Calculated properties

With transition-state theory on r²SCAN+rVV10 (no better than guessing on published processes), we obtain for the initial uptake of MoOCl4 after the inhibitor ethanol (100 Pa; a layer with a one-molecule gap in each cell wherever it stays) on bare Mo(110) versus amorphous SiO2 with 4.1 OH per nm² (precursor at 10 Pa) (remark: this method missed its lab check on sticking probabilities; first steps on ideal surfaces, not a film's selectivity; one patch of a glass that a learned potential made; the slab has a lower form; this approach missed its lab check on selectivity; uptake on Mo(110) is rough) a log10 of the uptake rate on Mo(110) over that on SiO2 (250 °C) of 1.2.